DFT results

compound & symmetry & case & theory & result \\
\hline
BaIr4Si4 & I4/m & Sb substituting for Si, 1 in 12 & LDA & average DOS within approximately ±0.4 eV of the Fermi level 0.298 states/eV per atom \\
CsRbLi2Br4 & Imm2 & - & PET-OMAD-S (machine-learned potential) & Voigt–Reuss–Hill shear modulus 7.18 GPa; Hill-averaged Young's modulus 18.75 GPa; Γ-point frequency of the computational cell's topmost phonon branch 365.0 cm^-1; mixing enthalpy with respect to Immm RbLiBr2 and Immm CsLiBr2 2.334 meV atom⁻¹; Voigt-Reuss-Hill Poisson ratio ν_VRH 0.306; longitudinal sound speed in the polycrystalline material 2.671 km s⁻¹ \\